We ran r2SCAN+rVV10 on anatase TiO2 ((100) film at -3% biaxial strain, space group Imma, the ideal anatase cell's axes) (remark: this method missed its lab check; its symmetry isn't settled; r2SCAN+rVV10 missed a lab check of how strain shifts anatase's soft mode) and found that its soft-mode wavenumber along a is 166 cm⁻¹, its soft-mode frequency ω_s in the b direction is 299 cm⁻¹, its ω_soft (E ∥ c) is 378 cm⁻¹, its fractional soft-mode contribution to ε_ion along a is 0.91, its soft-mode fraction of the ionic dielectric tensor component ε_ion,bb is 0.58 and its soft-mode fraction of the ionic dielectric constant along c is 0.98.
When anatase TiO2 with 2 Al for Ti and 1 O vacancy in 8 formula units (lowest arrangement found, (101) film at 0% biaxial strain, space group P-1, the ideal anatase cell's axes) is calculated with PBEsol (remark: the same calculation in r2SCAN+rVV10 missed its lab check; the anatase cell is partly reconstructed; for one orientation of the dopants; r2SCAN+rVV10 missed a lab check of how strain shifts anatase's soft mode), the soft-mode wavenumber along a is 355 cm⁻¹, the soft-mode frequency ω_s in the b direction is 66 cm⁻¹, the ω_soft (E ∥ c) is 66 cm⁻¹, the fractional soft-mode contribution to ε_ion along a is 0.11, the soft-mode fraction of the ionic dielectric tensor component ε_ion,bb is 0.19 and the soft-mode fraction of the ionic dielectric constant along c is 0.13.
When Hf-substituted perovskite SrTiO3 (4 Hf on Ti sites per 8 formula units) (monoclinic Cc, single special quasirandom structure at zero stress, pseudocubic axes a ≤ b ≤ c) is calculated with LDA (remark: the same calculation in r2SCAN+rVV10 missed its lab check; the cell is polar, so this may be a frozen ferroelectric's response; its symmetry isn't settled; omits the quantum motion that keeps real SrTiO3 non-polar), the soft-mode wavenumber along a is 106 cm⁻¹, the soft-mode frequency ω_s in the b direction is 20 cm⁻¹, the ω_soft (E ∥ c) is 20 cm⁻¹, the fractional soft-mode contribution to ε_ion along a is 0.16, the soft-mode fraction of the ionic dielectric tensor component ε_ion,bb is 0.10 and the soft-mode fraction of the ionic dielectric constant along c is 0.10.
We ran r2SCAN+rVV10 on a perovskite (SrTiO3)_8 cell with In occupying 1 and Ta occupying 1 of the Ti positions (lowest-energy configuration found, zero stress, space group P1, pseudocubic axes with a ≤ b ≤ c) (remark: this method missed its lab check; functionals give different space groups; the cell is polar, so this may be a frozen ferroelectric's response; omits the quantum motion that keeps real SrTiO3 non-polar) and found that its soft-mode wavenumber along a is 43 cm⁻¹, its soft-mode frequency ω_s in the b direction is 43 cm⁻¹, its ω_soft (E ∥ c) is 143 cm⁻¹, its fractional soft-mode contribution to ε_ion along a is 0.16, its soft-mode fraction of the ionic dielectric tensor component ε_ion,bb is 0.13 and its soft-mode fraction of the ionic dielectric constant along c is 0.10.
We ran r2SCAN+rVV10 on Pb/Ta co-substituted anatase TiO2 with 1 Pb and 2 Ta on the Ti sublattice per 8 f.u. (lowest in energy of the arrangements tried, cell shape and volume relaxed, space group P2, parent anatase cell axes with a ≤ b) (remark: this method missed its lab check; functionals disagree on how polar it is) and found that its soft-mode wavenumber along a is 115 cm⁻¹, its soft-mode frequency ω_s in the b direction is 115 cm⁻¹, its ω_soft (E ∥ c) is 254 cm⁻¹, its fractional soft-mode contribution to ε_ion along a is 0.10, its soft-mode fraction of the ionic dielectric tensor component ε_ion,bb is 0.10 and its soft-mode fraction of the ionic dielectric constant along c is 0.32.
We ran r2SCAN+rVV10 on rutile TiO2 with 1 Mg for Ti and 1 O vacancy in 8 formula units (lowest arrangement found, (110) film clamped to the lattice of MoO2, space group P1, the ideal rutile cell's axes a ≤ b) (remark: this method missed its lab check; for one orientation of the dopants; the cell is polar, so this may be a frozen ferroelectric's response; r2SCAN+rVV10 missed a lab check of how strain shifts anatase's soft mode; undoped rutile TiO2 comes out much too soft) and found that its soft-mode wavenumber along a is 117 cm⁻¹, its soft-mode frequency ω_s in the b direction is 117 cm⁻¹, its ω_soft (E ∥ c) is 160 cm⁻¹, its fractional soft-mode contribution to ε_ion along a is 0.20, its soft-mode fraction of the ionic dielectric tensor component ε_ion,bb is 0.14 and its soft-mode fraction of the ionic dielectric constant along c is 0.26.
We ran r2SCAN+rVV10 on Ruddlesden-Popper Sr5Ti4O13 ((001) film clamped to the lattice of SrVO3, space group Ccce, the ideal Ruddlesden-Popper cell's axes a ≤ b) (remark: this method missed its lab check; r2SCAN+rVV10 missed a lab check of how strain shifts anatase's soft mode) and found that its soft-mode wavenumber along a is 136 cm⁻¹, its soft-mode frequency ω_s in the b direction is 136 cm⁻¹, its ω_soft (E ∥ c) is 180 cm⁻¹, its fractional soft-mode contribution to ε_ion along a is 0.17, its soft-mode fraction of the ionic dielectric tensor component ε_ion,bb is 0.17 and its soft-mode fraction of the ionic dielectric constant along c is 0.75.
We ran PBEsol on a perovskite (SrTiO3)_4 cell with N occupying 1 and F occupying 1 of the O positions (lowest-energy configuration found, zero stress, space group P1, pseudocubic axes with a ≤ b ≤ c) (remark: the same calculation in r2SCAN+rVV10 missed its lab check; functionals give different space groups; the cell is polar, so this may be a frozen ferroelectric's response; omits the quantum motion that keeps real SrTiO3 non-polar) and found that its soft-mode wavenumber along a is 112 cm⁻¹, its soft-mode frequency ω_s in the b direction is 141 cm⁻¹, its ω_soft (E ∥ c) is 120 cm⁻¹, its fractional soft-mode contribution to ε_ion along a is 0.12, its soft-mode fraction of the ionic dielectric tensor component ε_ion,bb is 0.20 and its soft-mode fraction of the ionic dielectric constant along c is 0.17.
We ran r2SCAN+rVV10 on a periodic (001) heterostructure of alternating SrTiO3 and SrZrO3 perovskite layers (1 and 1 cation planes in turn, stress-free, space group Pc, pseudocubic axes a ≤ b) (remark: this method missed its lab check; the cell is polar, so this may be a frozen ferroelectric's response; omits the quantum motion that keeps real SrTiO3 non-polar) and found that its soft-mode wavenumber along a is 219 cm⁻¹, its soft-mode frequency ω_s in the b direction is 219 cm⁻¹, its ω_soft (E ∥ c) is 165 cm⁻¹, its fractional soft-mode contribution to ε_ion along a is 0.20, its soft-mode fraction of the ionic dielectric tensor component ε_ion,bb is 0.20 and its soft-mode fraction of the ionic dielectric constant along c is 0.13.
We ran r2SCAN+rVV10 on Ba-substituted perovskite SrTiO3 (4 Ba on Sr sites per 8 formula units) (one quasi-random cell, (001) film at +2% biaxial strain, space group Ama2, pseudocubic axes a ≤ b) (remark: this method missed its lab check; for one orientation of the dopants; the cell is polar, so this may be a frozen ferroelectric's response; r2SCAN+rVV10 missed a lab check of how strain shifts anatase's soft mode; omits the quantum motion that keeps real SrTiO3 non-polar) and found that its soft-mode wavenumber along a is 147 cm⁻¹, its soft-mode frequency ω_s in the b direction is 147 cm⁻¹, its ω_soft (E ∥ c) is 145 cm⁻¹, its fractional soft-mode contribution to ε_ion along a is 0.15, its soft-mode fraction of the ionic dielectric tensor component ε_ion,bb is 0.15 and its soft-mode fraction of the ionic dielectric constant along c is 0.25.
We ran r2SCAN+rVV10 on Ba-substituted perovskite SrTiO3 (3 Ba on Sr sites per 4 formula units) (lowest arrangement found, (001) film clamped to the lattice of SrRuO3, space group P4mm, pseudocubic axes a ≤ b) (remark: this method missed its lab check; for one orientation of the dopants; the cell is polar, so this may be a frozen ferroelectric's response; r2SCAN+rVV10 missed a lab check of how strain shifts anatase's soft mode; omits the quantum motion that keeps real SrTiO3 non-polar) and found that its soft-mode wavenumber along a is 99 cm⁻¹, its soft-mode frequency ω_s in the b direction is 99 cm⁻¹, its ω_soft (E ∥ c) is 173 cm⁻¹, its fractional soft-mode contribution to ε_ion along a is 0.27, its soft-mode fraction of the ionic dielectric tensor component ε_ion,bb is 0.27 and its soft-mode fraction of the ionic dielectric constant along c is 0.32.
When rutile-structured TiO2 with Ti-site co-substitution of 3 Ga and 3 Ta per 8-f.u. supercell (one fully relaxed SQS cell, Imm2, axes of the ideal rutile cell, a ≤ b) is calculated with PBEsol (remark: the same calculation in r2SCAN+rVV10 missed its lab check; the cell is polar, so this may be a frozen ferroelectric's response; its symmetry isn't settled; undoped rutile TiO2 comes out much too soft), the soft-mode wavenumber along a is 9 cm⁻¹, the soft-mode frequency ω_s in the b direction is 9 cm⁻¹, the ω_soft (E ∥ c) is 266 cm⁻¹, the fractional soft-mode contribution to ε_ion along a is 0.37, the soft-mode fraction of the ionic dielectric tensor component ε_ion,bb is 0.37 and the soft-mode fraction of the ionic dielectric constant along c is 0.19.